Computed values

formula; space group; method; bulk modulus B0 [GPa]
Sr3Al2In4; C2/m; r2SCAN; 39